| Crystal | System | Theory | Remark | Ru 3d5/2 binding energy (referenced to the Fermi level, calibrated to one measured line) [eV] | Ru 3d5/2 relative binding energy (substrate line set to zero) [eV] |
|---|---|---|---|---|---|
| Ru(0001)-(2×2) with 0.25 ML of O in hcp sites | surface Ru atom (bonded to O and 9 Ru, and to S of the adsorbate; 1.1 Å below the adsorbate-free surface's top heavy atom; one of 2 alike) beside intact adsorbed SF4, areal coverage of 0.99 per square nanometer | PBEsol ΔSCF on r2SCAN+rVV10 geometries | its lab check passed, but had no case like this; at best metastable, as a reacted form is lower; a bond of the surface opens | 279.98 | -0.02 |